Computed values

Y8BSe4S3 (space group R-3m, No. 166) | DFT-r2SCAN | first-neighbor distance r(Y–B) 2.59 angstrom | first-neighbor distance r(Y–S) 2.74 angstrom | first-neighbor distance r(Y–Se) 2.89 angstrom
Y4CON2 (space group I4/mmm) | DFT-r2SCAN | first-neighbor distance r(Y–C) 2.44 angstrom | first-neighbor distance r(Y–N) 2.46 angstrom | first-neighbor distance r(Y–O) 2.46 angstrom
Ba2CaNpO6 (space group P21/c) | DFT-r2SCAN | first-neighbor distance r(Np–O) 2.07 angstrom | first-neighbor distance r(Ca–O) 2.32 angstrom | first-neighbor distance r(Ba–O) 2.70 angstrom
Nb2UO6 (space group C2/m, No. 12) | r²SCAN+U | first-neighbor distance r(Nb–O) 1.97 angstrom | first-neighbor distance r(U–O) 2.22 angstrom
Ga2PtNiSr (space group P4/nmm, No. 129) | DFT-r2SCAN | first-neighbor distance r(Ni–Ga) 2.41 angstrom | first-neighbor distance r(Pt–Ga) 2.56 angstrom | first-neighbor distance r(Sr–Ni) 3.23 angstrom
TiK4O4 (space group P-1, No. 2) | DFT-r2SCAN | first-neighbor distance r(Ti–O) 1.83 angstrom | first-neighbor distance r(K–O) 2.60 angstrom
TcNa3KO5 (space group C2/m, No. 12) | DFT-r2SCAN | first-neighbor distance r(Tc–O) 1.77 angstrom | first-neighbor distance r(Na–O) 2.24 angstrom | first-neighbor distance r(K–O) 2.80 angstrom
NaCuHfSe3 (space group Pnma) | DFT-r2SCAN | first-neighbor distance r(Cu–Se) 2.42 angstrom | first-neighbor distance r(Hf–Se) 2.60 angstrom | first-neighbor distance r(Na–Se) 3.01 angstrom